| Compound | Symmetry | Theory | Result |
|---|---|---|---|
| KTl2InBr6 | R-3, rhombohedral | HSE06 | calculated energy gap 3.69 eV |
| MgZr2Pd2Zn2 | C2/m, monoclinic | r2SCAN | C46 -9.1 GPa |
| CaCuGe2 | Cmcm | r2SCAN | Fermi-level density of states 0.27 per eV per atom |
| MgHf4InN2 | P-6m2 | r2SCAN | B_0 135 GPa |